Task: estimate the rev-vdW-DF2 result for SbB3N4 (P-6m2, No. 187).
Answer: density ρ 3.849 g/cm3, ⟨d_NN⟩ 1.737 angstrom, unit cell dimension a 3.007 angstrom, unit-cell edge length c 11.58 angstrom and average Sb-site bond length (3 nearest neighbors) 1.736 angstrom

Q: What does DFT (PBEsol) give for Sr2HfNbO6 (P4/mmm, No. 123)?
A: The density ρ is 6.706 g/cm3, the ⟨d_NN⟩ is 2.186 angstrom, the unit cell dimension a is 4.066 angstrom, the unit-cell edge length c is 8.129 angstrom and the average Hf-site bond length (6 nearest neighbors) is 2.045 angstrom.

In experiments on CuInS2 (I-42d), the density is 4.75 g/cm³ (chalcopyrite) and a = 5.51, c = 11.05 Å (roquesite).
Q: What does DFT (PBEsol) give for chalcopyrite copper indium disulfide (I-42d, No. 122)?
A: The density ρ is 4.843 g/cm3, the ⟨d_NN⟩ is 2.335 angstrom, the unit cell dimension a is 5.485 angstrom, the unit-cell edge length c is 11.05 angstrom and the average In-site bond length (4 nearest neighbors) is 2.487 angstrom.

Q: What does DFT (PBE) give for SnSiO4 (P-421m)?
A: The density ρ is 5.730 g/cm3, the ⟨d_NN⟩ is 1.846 angstrom, the unit cell dimension a is 4.525 angstrom, the unit-cell edge length c is 5.966 angstrom and the average Sn-site bond length (6 nearest neighbors) is 2.059 angstrom.

Q: What does r²SCAN+D3(BJ) give for yttrium monochloride (YCl) (F-43m, No. 216)?
A: The density ρ is 3.501 g/cm3, the ⟨d_NN⟩ is 2.676 angstrom, the unit cell dimension a is 6.179 angstrom and the minimum nearest-neighbour distance for Y is 2.676 angstrom.

Task: estimate the DFT (PBEsol) result for ZrSi3O8 (C222, No. 21).
Answer: density ρ 4.189 g/cm3, ⟨d_NN⟩ 1.813 angstrom, unit cell dimension a 5.137 angstrom, b-axis lattice constant 9.055 angstrom, unit-cell edge length c 5.172 angstrom and average Si-site bond length (6 nearest neighbors) 1.822 angstrom

Task: estimate the DFT (PBE) result for InB2P3 (P3m1, No. 156) (at 8 GPa).
Answer: density ρ 4.431 g/cm3, ⟨d_NN⟩ 2.028 angstrom and average B-site bond length (4 nearest neighbors) 1.911 angstrom

Q: What does rev-vdW-DF2 give for Ga3B3N5P (P3m1)?
A: The density ρ is 3.472 g/cm3, the ⟨d_NN⟩ is 1.753 angstrom, the unit cell dimension a is 3.036 angstrom, the unit-cell edge length c is 20.52 angstrom and the average P-site bond length (3 nearest neighbors) is 1.753 angstrom.

Task: estimate the DFT (PBEsol) result for SrFCl (P63/mmc, No. 194).
Answer: density ρ 3.898 g/cm3, ⟨d_NN⟩ 2.634 angstrom, unit cell dimension a 4.119 angstrom, unit-cell edge length c 8.237 angstrom and average Cl-site bond length (12 nearest neighbors) 3.146 angstrom

Task: estimate the DFT (PBEsol) result for HfSi3O8 (C2).
Answer: density ρ 3.007 g/cm3, ⟨d_NN⟩ 1.647 angstrom, unit cell dimension a 7.503 angstrom, b-axis lattice constant 7.627 angstrom, unit-cell edge length c 7.541 angstrom and β angle of the conventional unit cell 90.03 deg

Task: estimate the DFT (PBE) result for barium aluminum tantalate (Ba2AlTaO6) (Fm-3m, No. 225).
Answer: density ρ 7.359 g/cm3, ⟨d_NN⟩ 2.172 angstrom, unit cell dimension a 8.053 angstrom and average Al-site bond length (6 nearest neighbors) 1.999 angstrom

Task: estimate the DFT (PBE) result for Sn2Zn5S6Se (R3m, No. 160).
Answer: density ρ 4.168 g/cm3, ⟨d_NN⟩ 2.428 angstrom, unit cell dimension a 3.893 angstrom, unit-cell edge length c 76.08 angstrom and average Sn-site bond length (4 nearest neighbors) 2.860 angstrom

Q: What does DFT (PBE) give for LuInN2 (P4/mmm, No. 123)?
A: The density ρ is 9.921 g/cm3, the ⟨d_NN⟩ is 2.368 angstrom, the unit cell dimension a is 3.348 angstrom, the unit-cell edge length c is 4.744 angstrom and the average Lu-site bond length (6 nearest neighbors) is 2.369 angstrom.

Task: estimate the PBE+D3(BJ) result for Zn2Cd3Sn3O8 (P4mm, No. 99) (at 4 GPa).
Answer: density ρ 7.345 g/cm3, ⟨d_NN⟩ 2.158 angstrom, shortest Sn–neighbor distance in the first coordination shell 2.134 angstrom, d_max from Sn to its first coordination shell 2.285 angstrom and ΔV/V -16.30 %

Q: What does DFT (LDA) give for Li2CuAs (Fm-3m, No. 225)?
A: The density ρ is 5.106 g/cm3, the ⟨d_NN⟩ is 2.525 angstrom, the unit cell dimension a is 5.830 angstrom and the average Cu-site bond length (8 nearest neighbors) is 2.525 angstrom.

Q: What does DFT (PBEsol) give for BeCd3S2Se2 (P3m1, No. 156)?
A: The density ρ is 4.993 g/cm3, the ⟨d_NN⟩ is 2.405 angstrom, the unit cell dimension a is 4.028 angstrom, the unit-cell edge length c is 13.45 angstrom and the average Be-site bond length (4 nearest neighbors) is 2.328 angstrom.